crystal & symmetry & system & theory & result \\
\hline
Ni$_4$CuAgIn$_6$ & P2/m & - & r2SCAN & near-Fermi-level density of states (DOS, window half-width ≈ 0.4 eV) 0.434 states/eV per atom \\
Ba$_4$Sn$_3$Ge$_9$ & Cm & uniaxial [001] strain of -0.8% & HSE03 & near-Fermi-level density of states (DOS, window half-width ≈ 0.4 eV) 0.366 states/eV per atom \\
Fe3CoPtNi7 & Pmmm & +0.5% biaxial strain in the (001) plane & r2SCAN & near-Fermi-level density of states (DOS, window half-width ≈ 0.4 eV) 0.565 states/eV per atom; spin polarization near E$_F$ -50.57 %; maximum site-projected spin moment 3.143 Bohr magnetons \\
Ca$_4$Al$_4$P$_4$CN$_3$ & I4mm & - & PBEsol & near-Fermi-level density of states (DOS, window half-width ≈ 0.4 eV) 0.320 states/eV per atom \\